Relaxed structures from a DFT study of interstitial O at the Si core of the basal 90° Shockley partial in SiC (P63mc)

They can include metastable forms and reference structures, such as a clean host or a free molecule. Learned potentials proposed many of the starting structures, and made any amorphous part.

The defect in the dipole's cell (C448OSi448, charge -2), relaxed in r2SCAN:
897
Lattice="19.5304 -20.1947 -1.4829 17.7455 20.1947 1.5496 0 0 12.3107" pbc="T T T"
C 7.016 -2.984 -0.083
Si 5.34 -2.256 -0.1
C 19.121 -17.969 -0.016
Si 20.912 -17.344 -0.023
C 15.697 -15.427 0.003
C 20.993 -15.449 -0.003
Si 17.467 -14.804 0.004
Si 22.782 -14.822 0
C 17.503 -12.909 0.02
C 22.82 -12.916 0.024
Si 15.736 -12.284 0.023
Si 21.045 -12.282 0.023
Si 26.391 -12.304 0.045
C 10.427 -10.429 0.027
C 15.736 -10.401 0.037
C 21.054 -10.387 0.039
C 26.401 -10.388 0.049
Si 13.961 -9.79 0.037
Si 19.273 -9.758 0.041
Si 24.621 -9.736 0.046
C 8.648 -7.961 0.005
Si 10.42 -7.367 0.038
C 31.825 -5.317 0.04
Si 6.938 -4.859 -0.032
Si 28.19 -4.549 0.048
C 33.761 -2.812 0.013
C 28.181 -2.6 0.03
Si 31.987 -2.145 0.008
C 13.939 -7.908 0.051
C 19.249 -7.862 0.056
C 24.617 -7.822 0.056
C 29.976 -7.817 0.054
Si 15.694 -7.264 0.059
Si 21.022 -7.224 0.059
Si 26.403 -7.158 0.059
C 10.412 -5.515 0.061
C 15.639 -5.379 0.079
C 20.962 -5.335 0.073
C 26.386 -5.243 0.067
Si 12.137 -4.825 0.082
Si 17.387 -4.728 0.08
Si 22.734 -4.681 0.074
C 12.081 -2.939 0.127
C 17.265 -2.836 0.098
C 22.6 -2.791 0.088
Si 15.473 -2.22 0.113
Si 20.776 -2.18 0.091
Si 26.187 -2.034 0.101
C 15.236 -0.335 0.139
C 20.523 -0.299 0.096
Si 18.736 0.323 0.102
Si 10.32 -2.412 0.154
C 25.615 -0.217 0.218
Si 13.416 0.278 0.19
Si 23.904 0.372 0.158
C 9.894 -0.577 0.45
C 8.31 -0.561 1.101
Si 7.893 -2.395 1.442
C 2.948 -0.318 1.422
Si 4.769 0.293 1.371
C 4.947 2.185 1.435
Si 6.782 2.771 1.44
Si 18.255 -17.334 1.525
C 23.664 -15.467 1.535
C 18.338 -15.441 1.54
Si 14.83 -14.789 1.546
Si 20.116 -14.811 1.54
Si 7.768 -7.36 1.538
C 7.782 -5.501 1.521
C 4.447 -2.878 1.451
Si 2.724 -2.215 1.458
Si 34.686 -2.184 1.548
Si 29.21 -2.031 1.545
C 34.912 -0.291 1.531
C 29.656 -0.186 1.475
Si 36.704 0.333 1.525
Si 31.442 0.378 1.524
C 31.602 2.272 1.538
Si 33.369 2.876 1.541
C 6.824 4.68 1.495
Si 10.43 10.451 1.544
C 15.804 12.309 1.535
C 21.102 12.28 1.535
Si 17.588 12.931 1.531
Si 22.874 12.881 1.536
Si 12.246 12.982 1.534
C 17.654 14.823 1.513
C 22.913 14.759 1.513
Si 14.109 15.489 1.515
Si 19.442 15.45 1.506
C 19.57 17.347 1.477
Si 17.826 17.996 1.484
C 14.858 -12.901 1.559
C 20.156 -12.911 1.558
C 25.492 -12.939 1.576
Si 13.088 -12.287 1.561
Si 18.385 -12.284 1.561
Si 23.716 -12.287 1.567
C 13.087 -10.416 1.572
C 18.389 -10.394 1.576
C 23.727 -10.383 1.581
Si 11.311 -9.82 1.569
Si 16.612 -9.769 1.578
Si 21.944 -9.748 1.581
Si 27.293 -9.733 1.591
C 11.3 -7.955 1.577
C 16.586 -7.878 1.595
C 21.927 -7.847 1.595
C 27.299 -7.809 1.595
Si 13.052 -7.307 1.592
Si 18.35 -7.243 1.598
Si 23.707 -7.198 1.597
Si 29.083 -7.153 1.593
C 13.016 -5.431 1.616
C 18.288 -5.356 1.615
C 23.66 -5.304 1.61
C 29.099 -5.228 1.588
Si 9.543 -4.924 1.601
Si 14.748 -4.756 1.623
Si 20.048 -4.71 1.616
Si 25.443 -4.628 1.612
Si 30.932 -4.649 1.576
C 19.917 -2.819 1.63
C 31.016 -2.756 1.556
C 25.325 -2.741 1.633
Si 18.112 -2.2 1.637
Si 23.458 -2.141 1.636
C 17.887 -0.315 1.647
C 10.505 2.085 1.645
C 15.92 2.203 1.638
C 21.213 2.234 1.622
C 26.412 2.372 1.604
Si 12.296 2.771 1.642
Si 17.684 2.838 1.624
Si 22.959 2.878 1.62
Si 28.16 2.967 1.555
C 12.232 4.675 1.599
C 17.603 4.728 1.6
C 22.904 4.764 1.596
C 28.175 4.836 1.555
Si 8.628 5.294 1.56
Si 14.015 5.335 1.597
Si 19.371 5.365 1.594
Si 24.657 5.416 1.588
Si 29.942 5.426 1.559
C 8.638 7.226 1.554
C 13.989 7.242 1.575
C 19.333 7.259 1.576
C 24.637 7.292 1.575
C 29.952 7.304 1.57
Si 12.203 7.871 1.567
Si 17.556 7.88 1.573
Si 22.866 7.886 1.573
Si 28.176 7.901 1.57
C 12.207 9.783 1.551
C 17.55 9.771 1.555
C 22.855 9.761 1.56
Si 15.777 10.409 1.551
Si 21.09 10.392 1.554
Si 26.397 10.367 1.566
C 9.559 -3.092 1.664
C 14.644 -2.863 1.651
Si 12.863 -2.263 1.675
C 23.091 -0.279 1.678
Si 16.085 0.308 1.668
Si 21.342 0.338 1.651
C 12.567 -0.379 1.757
Si 26.536 0.491 1.772
Si 10.7 0.184 1.888
Si 7.496 0.206 2.749
C 5.629 -0.361 2.88
Si 6.938 -4.859 3.046
C 7.017 -2.984 2.994
Si 5.34 -2.256 2.977
Si 2.089 0.321 2.97
Si 28.732 0.508 3.021
C 7.688 2.106 2.969
C 2.255 2.214 2.992
Si 4.064 2.829 2.982
Si 5.934 5.339 3.035
C 20.296 14.805 3.049
Si 22.076 15.418 3.044
Si 16.787 15.466 3.049
C 16.914 17.362 3.028
C 19.121 -17.969 3.059
Si 20.913 -17.344 3.053
C 15.697 -15.427 3.081
C 20.993 -15.449 3.074
Si 17.466 -14.804 3.081
Si 22.782 -14.822 3.078
C 17.503 -12.909 3.097
C 22.82 -12.917 3.101
Si 15.736 -12.283 3.1
Si 21.045 -12.283 3.101
Si 26.391 -12.304 3.122
C 10.427 -10.428 3.104
C 15.736 -10.401 3.114
C 21.054 -10.388 3.116
C 26.401 -10.388 3.127
Si 13.961 -9.789 3.114
Si 19.272 -9.759 3.118
Si 24.621 -9.736 3.123
C 8.648 -7.96 3.083
C 13.939 -7.907 3.129
C 19.248 -7.863 3.134
C 24.617 -7.823 3.134
C 29.976 -7.818 3.132
Si 10.42 -7.367 3.116
Si 15.693 -7.263 3.136
Si 21.021 -7.226 3.136
Si 26.402 -7.159 3.136
C 10.412 -5.515 3.138
C 31.822 -5.314 3.116
C 26.384 -5.245 3.144
Si 28.182 -4.546 3.123
C 33.755 -2.812 3.09
C 28.17 -2.576 3.11
Si 31.978 -2.145 3.09
C 32.271 -0.264 3.06
Si 34.055 0.346 3.068
C 34.222 2.239 3.077
C 29.001 2.375 3.082
Si 9.543 2.695 3.137
Si 25.559 2.946 3.148
Si 30.756 2.917 3.082
C 9.527 4.63 3.116
C 14.927 4.712 3.141
C 20.261 4.74 3.137
C 25.536 4.82 3.124
C 30.812 4.802 3.095
Si 11.318 5.302 3.129
Si 16.702 5.355 3.135
Si 22.022 5.379 3.133
Si 27.299 5.438 3.103
C 11.309 7.225 3.108
C 16.666 7.254 3.115
C 21.989 7.267 3.115
C 27.292 7.309 3.107
Si 9.531 7.875 3.093
Si 14.882 7.876 3.111
Si 20.216 7.881 3.112
Si 25.518 7.896 3.112
C 9.538 9.796 3.083
C 14.882 9.774 3.093
C 20.206 9.766 3.096
C 25.511 9.762 3.105
Si 13.105 10.423 3.088
Si 18.438 10.403 3.091
Si 23.739 10.377 3.097
C 13.131 12.33 3.075
C 18.461 12.298 3.073
C 23.741 12.253 3.079
Si 14.923 12.948 3.071
Si 20.237 12.915 3.07
C 14.986 14.841 3.056
C 15.639 -5.379 3.157
C 20.96 -5.338 3.151
Si 12.137 -4.825 3.159
Si 17.387 -4.728 3.158
Si 22.732 -4.684 3.154
C 12.081 -2.939 3.205
C 17.265 -2.836 3.176
C 22.596 -2.798 3.171
Si 10.32 -2.412 3.231
Si 15.473 -2.22 3.192
Si 20.774 -2.182 3.172
Si 26.192 -2.041 3.169
C 15.235 -0.335 3.218
C 20.51 -0.303 3.189
Si 18.73 0.322 3.188
Si 23.962 0.364 3.203
C 13.233 2.171 3.192
C 18.579 2.217 3.167
C 23.836 2.262 3.153
Si 15.007 2.819 3.174
Si 20.335 2.852 3.16
C 25.693 -0.226 3.254
Si 13.415 0.278 3.268
C 9.894 -0.577 3.527
C 8.31 -0.561 4.179
Si 4.769 0.293 4.447
C 4.448 -2.879 4.529
Si 7.893 -2.395 4.52
Si 2.725 -2.215 4.535
C 2.949 -0.319 4.498
C 4.947 2.185 4.512
Si 6.782 2.771 4.518
C 18.032 19.891 4.541
Si 18.258 -17.333 4.601
C 23.665 -15.467 4.612
C 18.339 -15.44 4.617
Si 14.835 -14.783 4.623
Si 20.117 -14.81 4.617
C 14.861 -12.897 4.637
C 20.156 -12.91 4.636
Si 13.09 -12.285 4.638
Si 18.385 -12.283 4.639
Si 23.716 -12.287 4.645
C 13.087 -10.414 4.65
Si 11.311 -9.82 4.646
Si 7.768 -7.359 4.616
C 7.782 -5.501 4.599
C 31.016 -2.756 4.636
Si 34.687 -2.184 4.623
Si 29.214 -2.015 4.633
C 34.916 -0.292 4.599
C 29.662 -0.184 4.558
Si 36.706 0.332 4.598
Si 31.422 0.377 4.598
C 31.601 2.271 4.614
Si 33.365 2.875 4.618
Si 28.16 2.988 4.632
C 6.824 4.68 4.572
C 28.176 4.854 4.638
Si 8.628 5.294 4.637
Si 29.944 5.432 4.638
C 8.638 7.226 4.631
C 29.954 7.309 4.648
Si 12.203 7.871 4.645
Si 28.177 7.902 4.648
C 12.206 9.782 4.629
C 17.55 9.771 4.633
C 22.856 9.762 4.638
Si 15.776 10.41 4.629
Si 21.09 10.392 4.631
Si 26.397 10.367 4.643
Si 10.43 10.45 4.622
C 15.804 12.31 4.612
C 21.102 12.28 4.612
Si 17.588 12.932 4.608
Si 22.874 12.881 4.613
Si 12.245 12.984 4.611
C 17.654 14.823 4.59
C 22.913 14.759 4.591
Si 14.107 15.489 4.592
Si 19.442 15.45 4.583
C 19.57 17.347 4.554
Si 17.826 17.995 4.561
C 25.492 -12.939 4.654
C 18.389 -10.394 4.654
C 23.727 -10.383 4.659
Si 16.612 -9.769 4.656
Si 21.943 -9.749 4.659
Si 27.293 -9.733 4.669
C 11.3 -7.955 4.655
C 16.585 -7.878 4.672
C 21.927 -7.847 4.672
C 27.298 -7.808 4.673
Si 13.052 -7.307 4.67
Si 18.349 -7.243 4.676
Si 23.707 -7.199 4.675
Si 29.082 -7.151 4.669
C 13.016 -5.431 4.694
C 18.288 -5.357 4.693
C 23.661 -5.307 4.688
C 29.097 -5.223 4.663
Si 9.543 -4.924 4.678
Si 14.748 -4.757 4.701
Si 20.048 -4.711 4.694
Si 25.444 -4.629 4.688
Si 30.931 -4.647 4.654
C 9.559 -3.092 4.742
C 14.644 -2.863 4.729
C 19.916 -2.822 4.71
C 25.332 -2.744 4.706
Si 18.112 -2.201 4.716
Si 23.469 -2.144 4.709
C 17.883 -0.317 4.729
C 23.139 -0.279 4.735
Si 16.084 0.308 4.748
Si 21.371 0.336 4.721
Si 26.634 0.496 4.747
C 10.504 2.085 4.723
C 15.919 2.203 4.717
C 21.224 2.232 4.698
C 26.42 2.38 4.68
Si 12.296 2.771 4.719
Si 17.684 2.838 4.703
Si 22.974 2.871 4.693
C 12.232 4.675 4.677
C 17.602 4.728 4.678
C 22.909 4.76 4.672
Si 14.015 5.335 4.674
Si 19.37 5.365 4.672
Si 24.662 5.414 4.665
C 13.988 7.242 4.652
C 19.333 7.259 4.654
C 24.638 7.292 4.653
Si 17.555 7.88 4.651
Si 22.868 7.886 4.651
Si 12.863 -2.263 4.753
C 12.566 -0.379 4.835
Si 10.7 0.184 4.966
Si 7.495 0.206 5.827
C 5.628 -0.361 5.958
Si 2.091 0.321 6.046
C 7.688 2.106 6.047
C 19.126 -17.968 6.136
Si 20.915 -17.343 6.13
Si 6.938 -4.859 6.123
C 7.016 -2.984 6.072
Si 5.34 -2.256 6.055
C 0.291 -0.304 6.064
C 32.301 -0.264 6.121
Si 34.072 0.345 6.137
Si 28.804 0.523 6.105
C 2.257 2.215 6.068
Si 4.065 2.829 6.059
Si 5.935 5.339 6.113
Si 14.923 12.948 6.148
Si 20.237 12.915 6.147
C 14.986 14.84 6.132
C 20.297 14.804 6.126
Si 22.076 15.418 6.121
Si 16.787 15.466 6.126
C 16.915 17.361 6.104
C 15.701 -15.424 6.159
C 20.995 -15.448 6.152
Si 17.47 -14.802 6.159
Si 22.783 -14.822 6.155
C 17.505 -12.907 6.176
C 22.82 -12.916 6.179
Si 15.738 -12.281 6.178
Si 21.045 -12.282 6.178
Si 26.391 -12.304 6.2
C 10.427 -10.427 6.183
C 15.737 -10.4 6.192
C 21.054 -10.388 6.194
C 26.401 -10.388 6.205
Si 13.961 -9.789 6.193
Si 19.273 -9.759 6.196
Si 24.621 -9.736 6.201
C 8.648 -7.96 6.161
C 13.939 -7.907 6.207
C 19.248 -7.863 6.212
C 24.617 -7.822 6.212
C 29.976 -7.815 6.209
Si 10.42 -7.367 6.193
Si 15.693 -7.264 6.214
Si 21.021 -7.226 6.214
Si 26.403 -7.158 6.213
C 10.412 -5.515 6.216
C 15.639 -5.379 6.235
C 20.962 -5.338 6.229
C 31.823 -5.315 6.193
C 26.386 -5.244 6.221
Si 12.137 -4.825 6.237
Si 17.387 -4.729 6.236
Si 22.734 -4.685 6.23
Si 28.186 -4.545 6.201
C 22.602 -2.798 6.246
C 33.761 -2.813 6.167
C 28.178 -2.582 6.187
Si 20.779 -2.184 6.247
Si 31.988 -2.141 6.163
Si 26.207 -2.041 6.236
C 18.583 2.217 6.243
C 34.228 2.239 6.152
C 23.849 2.257 6.23
C 29.021 2.4 6.156
Si 9.542 2.695 6.215
Si 20.34 2.851 6.233
Si 25.571 2.941 6.218
Si 30.768 2.93 6.155
C 9.527 4.63 6.194
C 14.926 4.712 6.219
C 20.262 4.739 6.213
C 25.54 4.819 6.204
C 30.821 4.813 6.173
Si 11.318 5.302 6.207
Si 16.701 5.355 6.213
Si 22.024 5.378 6.207
Si 27.299 5.446 6.181
C 11.309 7.225 6.186
C 16.666 7.254 6.192
C 21.99 7.266 6.192
C 27.292 7.315 6.186
Si 9.531 7.875 6.171
Si 14.882 7.876 6.188
Si 20.217 7.881 6.189
Si 25.518 7.898 6.189
C 9.538 9.796 6.161
C 14.882 9.774 6.17
C 20.206 9.766 6.173
C 25.51 9.764 6.183
Si 13.105 10.423 6.165
Si 18.439 10.403 6.169
Si 23.739 10.378 6.174
C 13.131 12.331 6.152
C 18.461 12.298 6.15
C 23.741 12.253 6.157
C 12.081 -2.939 6.283
C 17.264 -2.837 6.255
Si 10.319 -2.412 6.309
Si 15.472 -2.221 6.27
C 15.233 -0.335 6.296
C 20.528 -0.304 6.259
C 25.781 -0.219 6.297
Si 13.414 0.278 6.346
Si 18.739 0.322 6.262
Si 24.021 0.359 6.256
C 13.233 2.171 6.27
Si 15.007 2.82 6.252
C 9.894 -0.577 6.605
C 8.31 -0.561 7.256
Si 4.768 0.293 7.526
C 4.447 -2.878 7.606
Si 7.892 -2.395 7.597
Si 2.725 -2.215 7.613
C 2.947 -0.318 7.577
C 29.74 -0.193 7.596
C 4.947 2.186 7.59
Si 6.782 2.771 7.596
C 19.571 17.347 7.631
Si 17.828 17.995 7.637
Si 18.265 -17.331 7.678
C 23.665 -15.467 7.69
C 18.343 -15.438 7.694
Si 14.837 -14.783 7.701
Si 20.119 -14.809 7.695
C 14.86 -12.897 7.715
C 20.157 -12.91 7.714
C 25.492 -12.939 7.732
Si 13.089 -12.286 7.717
Si 18.386 -12.282 7.717
Si 23.716 -12.287 7.723
C 13.087 -10.415 7.729
C 18.39 -10.393 7.732
C 23.728 -10.382 7.737
Si 11.311 -9.82 7.725
Si 16.613 -9.768 7.734
Si 21.944 -9.748 7.736
Si 27.293 -9.732 7.747
C 11.3 -7.955 7.733
Si 7.768 -7.359 7.694
Si 13.052 -7.307 7.748
Si 29.083 -7.15 7.747
C 7.782 -5.501 7.677
C 29.101 -5.221 7.741
Si 30.937 -4.648 7.731
C 31.029 -2.758 7.712
Si 34.694 -2.184 7.699
Si 29.235 -2.016 7.696
C 34.936 -0.293 7.67
Si 36.717 0.333 7.672
Si 31.476 0.38 7.653
C 31.613 2.276 7.689
Si 33.375 2.879 7.693
Si 28.171 3.002 7.699
C 6.824 4.681 7.65
C 22.909 4.76 7.747
C 28.18 4.862 7.716
Si 8.628 5.294 7.715
Si 19.371 5.365 7.748
Si 24.661 5.416 7.737
Si 29.949 5.437 7.713
C 8.638 7.226 7.709
C 13.988 7.243 7.73
C 19.333 7.259 7.731
C 24.638 7.293 7.73
C 29.955 7.312 7.725
Si 12.202 7.871 7.723
Si 17.555 7.88 7.728
Si 22.867 7.887 7.728
Si 28.178 7.904 7.727
C 12.206 9.783 7.706
C 17.55 9.771 7.711
C 22.856 9.762 7.715
Si 15.777 10.409 7.706
Si 21.09 10.393 7.709
Si 26.397 10.368 7.721
Si 10.43 10.451 7.699
C 15.804 12.309 7.689
C 21.102 12.28 7.69
Si 17.588 12.931 7.686
Si 22.874 12.881 7.691
Si 12.246 12.984 7.688
C 17.654 14.822 7.667
C 22.913 14.759 7.668
Si 19.443 15.45 7.66
Si 14.109 15.489 7.669
C 16.586 -7.878 7.75
C 21.928 -7.846 7.75
C 27.299 -7.807 7.751
Si 18.35 -7.243 7.753
Si 23.709 -7.197 7.753
C 13.016 -5.431 7.772
C 18.289 -5.356 7.771
C 23.663 -5.304 7.765
Si 9.543 -4.924 7.756
Si 14.748 -4.757 7.778
Si 20.049 -4.711 7.771
Si 25.448 -4.626 7.765
C 9.558 -3.092 7.819
C 14.643 -2.863 7.807
C 19.918 -2.821 7.785
C 25.342 -2.737 7.781
Si 12.862 -2.264 7.831
Si 18.113 -2.201 7.793
Si 23.477 -2.146 7.781
C 17.888 -0.317 7.803
C 23.164 -0.278 7.791
Si 16.086 0.308 7.823
Si 21.384 0.337 7.788
Si 26.709 0.508 7.837
C 10.504 2.085 7.801
C 15.921 2.203 7.794
C 21.226 2.231 7.772
C 26.436 2.378 7.757
Si 12.296 2.771 7.797
Si 17.685 2.838 7.778
Si 22.974 2.871 7.761
C 12.231 4.675 7.755
C 17.603 4.728 7.754
Si 14.015 5.335 7.752
C 12.566 -0.38 7.913
Si 10.699 0.184 8.044
Si 7.495 0.207 8.905
C 5.628 -0.36 9.036
C 7.016 -2.984 9.15
Si 5.34 -2.256 9.133
Si 2.09 0.322 9.127
Si 28.893 0.515 9.078
C 7.687 2.106 9.124
C 2.256 2.215 9.147
Si 4.064 2.83 9.138
C 19.124 -17.968 9.216
Si 20.914 -17.343 9.209
C 15.705 -15.421 9.236
C 20.995 -15.448 9.23
Si 17.472 -14.8 9.237
Si 22.783 -14.822 9.233
C 8.648 -7.961 9.239
Si 6.938 -4.859 9.201
C 33.769 -2.817 9.244
Si 32.001 -2.143 9.239
C 32.349 -0.267 9.177
Si 34.101 0.346 9.207
C 34.238 2.242 9.227
C 29.023 2.387 9.229
Si 30.778 2.93 9.232
C 30.821 4.811 9.249
Si 5.935 5.339 9.191
Si 9.531 7.876 9.249
C 9.538 9.797 9.238
C 14.882 9.774 9.248
Si 13.105 10.423 9.243
Si 18.439 10.403 9.246
C 13.131 12.33 9.229
C 18.461 12.298 9.228
C 23.741 12.253 9.235
Si 14.924 12.947 9.225
Si 20.237 12.915 9.225
C 14.988 14.839 9.209
C 20.296 14.805 9.204
Si 22.076 15.418 9.199
Si 16.789 15.465 9.203
C 16.92 17.36 9.182
C 17.505 -12.906 9.253
C 22.82 -12.916 9.257
Si 15.737 -12.282 9.256
Si 21.046 -12.282 9.257
Si 26.391 -12.304 9.278
C 10.427 -10.428 9.261
C 15.737 -10.4 9.27
C 21.054 -10.387 9.272
C 26.401 -10.387 9.282
Si 13.961 -9.789 9.271
Si 19.273 -9.758 9.274
Si 24.622 -9.735 9.279
C 13.939 -7.908 9.285
C 19.249 -7.862 9.289
C 24.618 -7.82 9.29
C 29.977 -7.817 9.286
Si 10.42 -7.367 9.271
Si 15.694 -7.264 9.292
Si 21.022 -7.225 9.292
Si 26.404 -7.156 9.292
C 10.411 -5.515 9.294
C 15.639 -5.379 9.313
C 20.963 -5.336 9.306
C 31.827 -5.317 9.27
C 26.389 -5.239 9.3
Si 12.137 -4.825 9.315
Si 17.387 -4.729 9.313
Si 22.736 -4.682 9.307
Si 28.191 -4.541 9.281
C 17.264 -2.837 9.331
C 22.605 -2.793 9.321
C 28.186 -2.568 9.262
Si 15.472 -2.221 9.347
Si 20.78 -2.183 9.322
Si 26.208 -2.046 9.321
C 20.533 -0.302 9.327
Si 18.741 0.322 9.334
Si 23.989 0.366 9.321
C 13.233 2.171 9.348
C 18.583 2.217 9.318
C 23.841 2.263 9.304
Si 9.542 2.696 9.293
Si 15.007 2.819 9.329
Si 20.339 2.851 9.308
Si 25.562 2.95 9.282
C 9.527 4.63 9.272
C 14.927 4.712 9.296
C 20.262 4.739 9.289
C 25.537 4.82 9.278
Si 11.318 5.302 9.285
Si 16.702 5.355 9.29
Si 22.023 5.377 9.282
Si 27.298 5.442 9.259
C 11.309 7.225 9.264
C 16.666 7.254 9.27
C 21.989 7.266 9.269
C 27.292 7.311 9.266
Si 14.882 7.876 9.266
Si 20.217 7.881 9.267
Si 25.518 7.897 9.267
C 20.206 9.766 9.251
C 25.51 9.763 9.26
Si 23.739 10.377 9.252
C 12.08 -2.939 9.36
Si 10.319 -2.412 9.387
C 15.235 -0.335 9.372
C 25.768 -0.209 9.363
Si 13.415 0.278 9.423
C 9.894 -0.577 9.683
C 8.31 -0.561 10.334
C 29.826 -0.189 10.619
Si 4.768 0.293 10.604
C 4.447 -2.878 10.684
Si 7.892 -2.395 10.675
Si 2.724 -2.215 10.691
C 2.947 -0.318 10.656
Si 31.537 0.386 10.697
C 4.947 2.186 10.668
Si 6.782 2.771 10.673
C 6.824 4.681 10.728
C 17.654 14.822 10.746
C 22.913 14.759 10.746
Si 14.112 15.487 10.747
Si 19.443 15.45 10.739
C 19.571 17.347 10.71
Si 17.827 17.995 10.716
C 18.034 19.892 10.697
Si 18.259 -17.333 10.759
C 23.664 -15.467 10.768
C 18.34 -15.439 10.773
Si 14.836 -14.785 10.777
Si 20.118 -14.81 10.773
C 14.858 -12.899 10.792
C 20.157 -12.91 10.792
C 25.492 -12.939 10.809
Si 13.087 -12.289 10.794
Si 18.386 -12.283 10.795
Si 23.716 -12.287 10.801
C 13.087 -10.417 10.805
C 18.39 -10.393 10.81
C 23.728 -10.382 10.814
Si 11.311 -9.82 10.802
Si 16.613 -9.769 10.812
Si 21.944 -9.747 10.814
Si 27.293 -9.732 10.825
C 11.301 -7.955 10.811
C 16.586 -7.878 10.828
C 21.928 -7.845 10.828
C 27.299 -7.807 10.829
Si 7.768 -7.36 10.771
Si 13.052 -7.307 10.825
Si 18.35 -7.242 10.831
Si 23.709 -7.196 10.831
Si 29.084 -7.152 10.824
C 7.782 -5.501 10.755
C 13.016 -5.431 10.85
C 18.289 -5.356 10.848
C 23.663 -5.301 10.843
C 29.103 -5.225 10.818
Si 9.543 -4.924 10.834
Si 20.049 -4.71 10.848
Si 30.94 -4.652 10.808
Si 25.448 -4.624 10.845
C 31.035 -2.765 10.786
Si 34.691 -2.184 10.779
Si 29.247 -2.013 10.775
C 34.922 -0.291 10.763
Si 36.71 0.333 10.758
C 21.219 2.233 10.849
C 31.628 2.281 10.763
C 26.396 2.37 10.838
Si 22.964 2.875 10.843
Si 33.386 2.885 10.769
Si 28.16 2.963 10.775
C 12.232 4.675 10.832
C 17.603 4.728 10.832
C 22.906 4.761 10.824
C 28.17 4.831 10.794
Si 8.628 5.294 10.793
Si 14.015 5.335 10.83
Si 19.371 5.364 10.826
Si 24.658 5.415 10.816
Si 29.941 5.426 10.789
C 8.638 7.226 10.787
C 13.989 7.242 10.808
C 19.333 7.258 10.808
C 24.638 7.291 10.807
C 29.95 7.303 10.803
Si 12.203 7.871 10.8
Si 17.556 7.88 10.806
Si 22.867 7.886 10.806
Si 28.176 7.903 10.805
C 12.207 9.783 10.784
C 17.55 9.771 10.788
C 22.856 9.761 10.793
Si 15.777 10.409 10.784
Si 21.09 10.392 10.787
Si 26.397 10.367 10.799
Si 10.43 10.451 10.777
C 15.804 12.309 10.767
C 21.102 12.28 10.768
Si 17.588 12.931 10.764
Si 22.874 12.881 10.769
Si 12.247 12.982 10.766
Si 14.748 -4.757 10.856
C 9.558 -3.092 10.897
C 14.643 -2.863 10.884
C 19.918 -2.819 10.861
C 25.338 -2.731 10.861
Si 12.863 -2.263 10.908
Si 18.113 -2.2 10.869
Si 23.47 -2.139 10.862
C 17.889 -0.316 10.877
C 23.15 -0.268 10.875
Si 16.086 0.308 10.899
Si 21.371 0.339 10.865
C 10.505 2.085 10.878
C 15.921 2.203 10.871
Si 12.296 2.771 10.875
Si 17.685 2.838 10.856
C 12.566 -0.38 10.99
Si 26.31 0.531 10.972
Si 10.7 0.184 11.121
O 27.712 0.008 11.525
Si 7.495 0.206 11.982
C 5.628 -0.361 12.113
Si 2.089 0.322 12.205
Si 29.095 0.526 12.168
C 7.688 2.106 12.202
C 2.255 2.215 12.226
Si 4.064 2.829 12.216
C 32.288 -0.26 12.289
Si 34.069 0.347 12.303
C 34.228 2.241 12.31
C 29.027 2.364 12.306
Si 30.785 2.935 12.308
C 9.527 4.63 12.349
C 30.817 4.808 12.325
Si 5.934 5.339 12.268
Si 27.295 5.436 12.337
C 11.309 7.225 12.341
C 16.667 7.253 12.347
C 21.989 7.266 12.347
C 27.291 7.307 12.341
Si 9.531 7.876 12.326
Si 14.882 7.876 12.344
Si 20.216 7.881 12.345
Si 25.518 7.895 12.344
C 9.538 9.797 12.316
C 14.882 9.774 12.326
C 20.206 9.766 12.329
C 25.511 9.762 12.338
Si 13.105 10.423 12.321
Si 18.438 10.403 12.324
Si 23.739 10.376 12.33
C 13.131 12.33 12.307
C 18.461 12.298 12.306
C 23.741 12.252 12.312
Si 14.924 12.947 12.304
Si 20.237 12.915 12.303
C 14.988 14.839 12.289
C 20.296 14.805 12.282
Si 22.076 15.418 12.277
Si 16.788 15.465 12.282
C 16.918 17.361 12.261
C 13.234 2.171 12.425
C 18.58 2.217 12.397
C 23.818 2.269 12.393
Si 9.543 2.695 12.37
Si 15.007 2.819 12.406
Si 20.336 2.852 12.389
Si 25.544 2.951 12.389
C 14.927 4.712 12.374
C 20.261 4.74 12.368
C 25.531 4.819 12.358
Si 11.318 5.302 12.362
Si 16.702 5.355 12.367
Si 22.022 5.378 12.363
C 18.032 19.892 13.777
